Calculated properties

tetragonal AlGaCo<sub>2</sub>Ir<sub>2</sub>Ti<sub>2</sub> [P-4m2], Co<sub>Ti</sub><sup>×</sup> defect (site 1 of 2), 32-site supercell, all Δμ = 0 relative to the elemental phases
functional: DFT (r2SCAN)
remark: doubtful: it includes the strain energy of another functional's geometry
ΔE<sub>f</sub>: 2.12 eV

FeCoNi10 [C2/m]
functional: MACE-MPA-0 (machine-learned potential)
Voigt–Reuss–Hill shear modulus: 100.8 GPa
isotropic Young's modulus in the Voigt–Reuss–Hill (VRH) scheme: 261.2 GPa
frequency of the highest optical mode at Γ in the computed cell: 280.7 cm⁻¹
excess enthalpy over a mechanical mixture of Cmmm CoNi<sub>5</sub> and Cmmm FeNi<sub>5</sub>: 2.029 meV/atom
polycrystalline Poisson's ratio ν (Hill average): 0.295
aggregate compressional wave velocity V<sub>P</sub>: 6.272 km/s

Ti6Sn2O [P-3m1], (0001) surface, 4.7 Å film
functional: SevenNet-l3i5 (machine-learned potential)
E<sub>surf</sub>: 1.21 J m-2

orthorhombic Nb<sub>2</sub>TiGe<sub>6</sub> [C222]
functional: r2SCAN+SOC
remark: doubtful: it includes the strain energy of another functional's geometry
E<sub>f</sub>: -0.36 eV per atom

Ti3Zn2N [P4132], neutral H interstitial, 24-atom cell, from the pure elements
functional: PET-OMat-S (machine-learned potential)
ΔE<sub>f</sub>: -0.23 eV

monoclinic SnSe<sub>3</sub> [P2<sub>1</sub>/m]
functional: DFT (PBEsol)
closest atom–atom distance: 2.235 Å

tetragonal AgAu<sub>6</sub> [P4/mmm]
functional: WC
DOS near E<sub>F</sub> (about ±0.4 eV): 0.254 states/eV per atom

orthorhombic ordered Mg<sub>0.5</sub>Cd<sub>0.5</sub>O(010) slab [Pmmn], 9.0 Å thick film
functional: DFT (r2SCAN)
computed energy gap: 1.90 eV

LaHf2Pd9 [P4/mmm], Pt substituting for Pd (site 1 of 4), 1 in 18
functional: DFT (r2SCAN)
lattice parameter a: 4.057 Å
c lattice constant: 12.17 Å
average bond length at the dopant site (12 nearest neighbors): 2.960 Å
relative change in volume per atom: 0.180 %

cubic AcSCl [F-43m], I<sub>Cl</sub> defect, on 1 of 16 sublattice sites
functional: hybrid DFT (HSE06)
computed max. energy gap near E<sub>F</sub>: 4.272 eV
computed HOMO-LUMO gap: 4.272 eV

rhombohedral Au<sub>3</sub>BaSi [R3], V<sub>Si</sub><sup>×</sup> defect, 35-atom supercell
functional: DFT (r2SCAN)
DOS near E<sub>F</sub> (about ±0.4 eV): 0.299 states/eV per atom

hexagonal InZr<sub>3</sub>(0001) slab [P6<sub>3</sub>/mmc], 10.3 Å thick film
functional: vdW-DF3-opt2
remark: doubtful: it includes the strain energy of another functional's geometry
E<sub>surf</sub>: 1.74 J m-2

monoclinic ordered GaP<sub>0.75</sub>Sb<sub>0.25</sub>(010) slab [Cm], 4.0 Å thick film
functional: DFT (r2SCAN)
E<sub>surf</sub>: 0.56 J m-2

monoclinic ordered In<sub>0.5</sub>Al<sub>0.5</sub>S(110) slab [C2/m], 5.1 Å thick film
functional: hybrid DFT (HSE06)
conduction band minimum below the vacuum level: 2.49 eV

BaTeSe [Imm2]
functional: DFT (r2SCAN)
DOS near E<sub>F</sub> (about ±0.4 eV): 0.161 states/eV per atom

cubic UGe<sub>3</sub>(111) slab [Pm-3m], 4.8 Å thick film
functional: LDA+SOC
DOS near E<sub>F</sub> (about ±0.2 eV): 2.523 states/eV per atom